Calculated properties

oxygen interstitial near the heterointerface of an amorphous SiO2 film on amorphous InGaZnO4, z = 1.6 Å into a-SiO2 (z = 0 at interface 2), nearest bonded atoms 2 O at q = +2 and 2 Si at q = -2 / TASK (remark: one site in one model; one charge is only metastable; not converged with the cell's size; its depth differs with its charge; the same calculation in HSE06 missed its lab check) / trap energy E_T − E_V for the +1/0 transition, with respect to the a-InGaZnO4 valence band -1.32 eV
O vacancy with 2 added H atoms near the amorphous Al2O3/amorphous InGaZnO4 interface, at a depth of 0.7 Å in amorphous InGaZnO4 from interface 2 / DFT-HSE06 (remark: one site in one model; one charge is only metastable; the glass itself may hold the carrier; the passivant doesn't stay bonded at the defect; an unsure charge correction; its depth differs with its charge; this method missed its lab check) / trap energy E_T − E_V for the +4/+2 transition, with respect to the a-InGaZnO4 valence band 2.83 eV